DFT results

the gas-phase ligand exchange Ru(Me-amd)2(CO)2 + AlCl3 → Ru(Me-amd)Cl(CO)2 + Al(Me-amd)Cl2, Me-amd: N,N'-dimethylacetamidinate / ωB97X-D3(BJ) / Ru-N distance (reacting bond in the first reactant): 2.09 Å / Ru-N Mayer bond order (reacting bond in the first reactant): 1.02 / Hirshfeld charge on the Ru in the first reactant: 0.42 e / Al-Cl distance (reacting bond in the second reactant): 2.07 Å / Al-Cl Mayer bond order (reacting bond in the second reactant): 1.27 / Hirshfeld charge on the Al in the second reactant: 0.54 e
transition state of the gas-phase protolysis Ru(Me-amd)2(CO)2 + HI → Ru(Me-amd)I(CO)2 + HMe-amd, singlet path, step 2 of 2; HMe-amd: N,N'-dimethylacetamidine, Me-amd: N,N'-dimethylacetamidinate / ωB97X-D3(BJ) / Ru-N distance (bond that the reaction breaks): 2.10 Å / Ru-N Mayer bond order (bond that the reaction breaks): 0.64 / H-I distance (bond that the reaction breaks): 2.31 Å / H-I Mayer bond order (bond that the reaction breaks): 0.32 / Ru-I distance (bond that the reaction forms): 3.74 Å / Ru-I Mayer bond order (bond that the reaction forms): 0.14